DFT results

compound  space group  case  theory  remark  result
NbBe₂  No. 227  relaxed using the r2SCAN functional  r2SCAN + Boltzmann transport with a constant relaxation time  this method missed its lab check on Hall coefficients for a constant mean free path  normal Hall coefficient at 295 K (low field, negative for n-type conduction) 3.14 ×10⁻¹⁰ m³/C
gas-phase reaction HfCp2Cl2 → HfCp2Cl + Cl  -  -  PBE0-D3(BJ)  not checked against measurements  bond dissociation enthalpy at 298 K 444.1 kJ mol⁻¹; reaction entropy change at 298 K, 1 bar 139 J/(mol K)
titanium–cadmium neutral-atom pair in isolation  -  lowest state found, a positive value means Cd is the positive end of the dipole  scalar-relativistic r2SCAN  -  dipole moment μ at an interatomic distance of 0.3 Å 1.94 D; dipole moment μ at an interatomic distance of 0.35 Å 2.95 D; dipole moment μ at an interatomic distance of 0.4 Å 1.81 D; dipole moment μ at an interatomic distance of 0.45 Å -2.58 D; dipole moment μ at an interatomic distance of 0.5 Å -2.65 D; dipole moment μ at an interatomic distance of 0.6 Å -3.88 D
O vacancy with 2 added H near the a-SiO₂/a-InGaZnO₄ interface (model 2)  -  z = 2.3 Å into amorphous InGaZnO₄, with z = 0 at interface 1  HSE06  one site in one model; this method missed its lab check  isotropic hyperfine coupling constant A_iso of the 115In nucleus with the most spin density, charge state +1 6126.0 MHz
gas-phase dissociation LaH(vinyl)2⁻ → La(vinyl)2 + H⁻  -  -  ωB97M-V//ωB97X-D3(BJ)  not checked against measurements  energy change on dissociation at 0 K 2.74 eV
amorphous In-Ga-Zn oxide (In:Ga:Zn = 4:2:3)  -  O atom (bonded to 2 In and 1 Ga; 3.10 Å from the defect) at an O vacancy holding two H (charge +2; as one H on metal and a hydroxyl; the missing O was bonded to 1 In, 1 Ga and 2 Zn; nearest metals Ga at 1.8 Å, Zn at 2.1 Å, In at 2.5 Å, Zn at 2.9 Å and Zn at 3.5 Å)  HSE06 on r2SCAN geometries  such values missed their lab check; a learned potential made the glass  oxygen-17 quadrupolar coupling C_Q 4.16 MHz
unsupported 8-cation-layer Hf₀.₅Zr₀.₅O₂ (101) slab cleaved from the tetragonal P42/nmc phase  -  indexed with a = 3.6 Å, b = 3.6 Å, c = 5.2 Å, alternating Hf/Zr layers, no adsorbates  one-shot HSE06 on r2SCAN+rVV10 orbitals and geometries  not checked against measurements; the k-mesh can miss a band edge  electron affinity measured from the bulk EC to the mean of the two surface vacuum levels 2.29 eV
InGaZnO₄ in the amorphous phase  -  In atom (bonded to 5 O at 2.10 to 2.27 Å), pristine, quenched model 3  r2SCAN with semicore states  such values missed their lab check, which had only other elements; a learned potential made the glass  ¹¹⁵In C_Q 117 MHz
Au₂InGa₂  No. 194  relaxed using the r2SCAN functional  HSE06  -  resistivity–mean free path product for transport along a, constant-λ approximation 10.2 ×10⁻¹⁶ Ω m²; c-axis ρ₀λ figure of merit in the constant-mean-free-path approximation 19.9 ×10⁻¹⁶ Ω m²; constant-mean-free-path ρλ (harmonic mean over the three principal axes) 12.2 ×10⁻¹⁶ Ω m²
interstitial O in amorphous In-Zn oxide (In:Zn = 1:5)  -  at a site where it rests at charge 0 as a peroxide ion, with O bonded to Zn at 1.99 Å, Zn at 2.01 Å, Zn at 2.30 Å, and O bonded to Zn at 1.96 Å, Zn at 2.05 Å  HSE06 (relaxed in HSE06)  a learned potential made the glass; not checked against measurements, and a related check on crystals missed; the RPA puts such levels lower in energy; one site in one model  E_CBM - E(0/2−) 0.37 eV
polar orthorhombic (Pca21) ZrO2 with Ba on 3.12% of the cation sites and compensating vacancies on 1.56% of the O sites  -  clamped to the polar phase's (001) plane at +1% biaxial strain, in its own lowest orientation, one quasi-random Zr31BaO63 cell  r2SCAN  not checked against measurements  relative energy with respect to the ferroelectric Pca2_1 film -5.2 meV per formula unit
gaseous WS2⁻  -  quartet, anion of: tungsten disulfide  ωB97X-D3(BJ)  -  harmonic normal-mode frequency no. 1 of 3 counted from the lowest 93 cm^-1; harmonic normal-mode frequency no. 2 of 3 counted from the lowest 499 cm^-1; harmonic normal-mode frequency no. 3 of 3 counted from the lowest 508 cm^-1
polar dissociation of an isolated RuClBr₃ molecule to RuBr₃⁺ and Cl⁻ by electron impact  -  -  r2SCAN-D4//ωB97X-D3(BJ)  not checked against measurements; a ground state's spin is unsure  minimum energy thermochemically required for the reaction at 0 K 7.98 eV
gas-phase reaction ZrEt(OMe)3 → ZrEt(OMe)2 + OMe  -  -  PBE0-D3(BJ)  -  Zr-L bond length in the reactant (L = leaving ligand, bound through O) 1.922 angstrom; Wiberg-Mayer bond order to the leaving group (total) 0.98; relaxed force constant (1/compliance constant) of the scissile bond 375 N/m; q_Bader(LG), reactant (LG = leaving group) -0.66 e; bond snapping energy (electronic, unrelaxed fragments) 512 kJ mol⁻¹
gaseous Nb(NtBu)(OH)3  -  name: (tert-butylimido)trihydroxoniobium  B2GP-PLYP-D3(BJ)//ωB97X-D3(BJ)  not checked against measurements  vertical ionisation energy (VIE) 9.47 eV; IE_ad 8.50 eV; electron affinity E(optimized neutral) − E(optimized anion) -0.17 eV; VDE (anion) 0.89 eV
Si(nPr)(OMe)3 adsorbed on amorphous HfO2 with 6.7 OH per nm²  -  undissociated, 0.42 molecules/nm²  ωB97M-V//r2SCAN+rVV10  not checked against measurements; one small patch, and a learned potential made the glass  E_ads (negative for stable adsorption) -1.67 eV